DFT results

According to PBEsol, a (100) film of SnMgP (about 9 Å thick (on the ordered crystal's own axes)) has a lattice parameter a of 4.375 Å, a b of 8.147 Å, a ⟨dNN⟩ of 2.496 Å and a distance between the outermost atomic planes of 6.867 Å.

According to PBEsol, Al₃Ni [Pnma, no. 62] has a lattice parameter a of 6.550 Å, a b of 7.315 Å and a lattice constant c of 4.796 Å. When it is measured, a = 6.61 Å (ε, oP16, on the paper's own axes).

According to r²SCAN, a substitutional lanthanum impurity at the calcium site in Rh₇ScCa₂P₃ [I4̄m2, no. 119] (1 in 4) has a lattice parameter a of 4.018 Å, a lattice constant c of 26.33 Å, a doped-site bond distance d_avg, averaged over the 15 nearest neighbours of 3.111 Å and a volumetric strain based on volume per atom of 1.326 %.

According to r²SCAN, In₃AuPd₅ [P6₃/mcm, no. 193] has a lattice parameter a of 7.913 Å and a lattice constant c of 5.642 Å.

According to r²SCAN, a substitutional cadmium impurity at the gallium site (site 2 of 2) in Ga₃InAs₂Sb₂ [C2, no. 5] (1 in 12) has a lattice parameter a of 13.44 Å, a b of 6.023 Å, a lattice constant c of 6.026 Å, a doped-site bond distance d_avg, averaged over the 4 nearest neighbours of 2.693 Å and a volumetric strain based on volume per atom of 1.059 %.

According to r²SCAN, GeSi2C2Sn [P1] has a lattice parameter a of 4.971 Å, a b of 4.992 Å and a lattice constant c of 7.765 Å.

At the r²SCAN level, a substitutional silver impurity at the copper site (next to 2 Cu and 10 Pd) in Cu₃Pd₅ [Cmmm, no. 65] (1 in 12) shows a lattice parameter a of 7.468 Å, a b of 7.751 Å, a lattice constant c of 3.842 Å, a doped-site bond distance d_avg, averaged over the 12 nearest neighbours of 2.747 Å and a volumetric strain based on volume per atom of 1.263 %.

At the PBEsol level, a substitutional molybdenum impurity at the vanadium site in VTi₄N₄ [I4/m, no. 87] (1 in 4) shows a lattice parameter a of 6.546 Å, a lattice constant c of 4.216 Å, a doped-site bond distance d_avg, averaged over the 4 nearest neighbours of 2.108 Å and a volumetric strain based on volume per atom of 0.552 %.

At the r²SCAN level, a substitutional bismuth impurity at the polonium site in YPo [Fm3̄m, no. 225] (12.5% Bi) shows a lattice parameter a of 6.340 Å, a doped-site bond distance d_avg, averaged over the 6 nearest neighbours of 3.059 Å and a volumetric strain based on volume per atom of 0.165 %.

At the r2SCAN+D3(BJ) level, 6R-TaSe₂ shows a lattice parameter a of 3.466 Å and a lattice constant c of 37.86 Å. Experiment gives it a = 3.46, c = 37.9 Å (6R, phase reported at Ta excess x 0.03-0.25).

According to r²SCAN, InRh₃Mg₃ [R3̄m, no. 166] has a lattice parameter a of 8.806 Å and a lattice constant c of 5.362 Å.

At the r²SCAN level, Ru₂TaTi₃ [P4/mmm, no. 123] shows a lattice parameter a of 3.073 Å and a lattice constant c of 9.792 Å.

At the r2SCAN+D3(BJ) level, a substitutional oxygen impurity at the nitrogen site (site 1 of 9) in BiN₉ [P1̄, no. 2] (1 in 36) shows a lattice parameter a of 6.348 Å, a b of 6.939 Å, a lattice constant c of 6.681 Å, a mean nearest-neighbor distance dNN of the dopant site of 1.180 Å and a volumetric strain based on volume per atom of 0.114 %.

At the r²SCAN level, In2Ge2O7 [I41/amd] shows a lattice parameter a of 6.897 Å and a lattice constant c of 9.756 Å.

At the r²SCAN level, a substitutional hafnium impurity at the yttrium site (8-fold site) in Ga₃Y₁₀As₃ [P6̄2m, no. 189] (5% Hf) shows a lattice parameter a of 8.471 Å, a lattice constant c of 6.380 Å, a doped-site bond distance d_avg, averaged over the 8 nearest neighbours of 3.014 Å and a volumetric strain based on volume per atom of -1.560 %.

According to r²SCAN, In substituting for Au in BaAuGe [P63/mmc] (1 in 8) has a lattice parameter a of 4.502 Å, a lattice constant c of 9.816 Å, a doped-site bond distance d_avg, averaged over the 3 nearest neighbours of 2.640 Å and a volumetric strain based on volume per atom of 1.800 %.

At the r2SCAN+D3(BJ) level, a substitutional lead impurity at the bismuth site (next to 6 Te) in Bi₂Sb₄Se₃Te₆ [P3m1, no. 156] (1 in 6) shows a lattice parameter a of 4.221 Å, a lattice constant c of 30.53 Å, a doped-site bond distance d_avg, averaged over the 6 nearest neighbours of 3.200 Å and a volumetric strain based on volume per atom of -0.212 %.

According to PBEsol, GaZn₂Ca₃ [P3̄m1, no. 164] has a lattice parameter a of 5.106 Å, a lattice constant c of 12.55 Å, a density of 3.759 g/cm3, a ⟨dNN⟩ of 3.110 Å and a smallest interatomic separation of 3.099 Å.

At the r²SCAN level, pyrochlore Lu₂Ge₂O₇ [Fd3̄m, no. 227] shows a lattice parameter a of 9.815 Å.

At the r²SCAN level, W substituting for Ta (14-fold site) in Ta6MnAl6 [R-3m] (1 in 24) (remark: not the ground state) shows a lattice parameter a of 5.112 Å, a lattice constant c of 27.33 Å, a mean nearest-neighbor distance dNN of the dopant site of 2.472 Å and a volumetric strain based on volume per atom of -0.384 %.

At the r²SCAN level, GaNi₂P [P2₁/c, no. 14] shows a lattice parameter a of 6.840 Å, a b of 5.595 Å, a lattice constant c of 5.185 Å, a density of 7.300 g/cm3, a ⟨dNN⟩ of 2.252 Å and a β (conventional cell) of 90.39 deg.

At the r²SCAN level, a substitutional silicon impurity at the antimony site in Bi₂Sr₄Sb [I4̄2d, no. 122] (1 in 4) shows a lattice parameter a of 10.08 Å, a lattice constant c of 10.10 Å, a doped-site bond distance d_avg, averaged over the 8 nearest neighbours of 3.499 Å and a volumetric strain based on volume per atom of -0.665 %.

At the r²SCAN level, a substitutional vanadium impurity at the sulfur site in TlRbS₂O₈ [R32, no. 155] (1 in 8) shows a lattice parameter a of 4.968 Å, a lattice constant c of 25.55 Å, a doped-site bond distance d_avg, averaged over the 4 nearest neighbours of 1.706 Å and a volumetric strain based on volume per atom of 1.190 %.

According to r²SCAN, Sn₃GeSi₈ [P3m1, no. 156] has a lattice parameter a of 4.059 Å and a lattice constant c of 19.95 Å.